{"compound": "CuZnAl", "space_group": "Imm2", "method": "DFT-r2SCAN", "volume [Å³/atom]": 13.5}
{"compound": "LaCo3O6", "space_group": "C2/m", "method": "r²SCAN+U", "hole mass (at 7° from a) [m_e]": 2.6, "hole mass (along b) [m_e]": 2.9, "hole mass (at 7° from the normal to the ab plane) [m_e]": 3.5}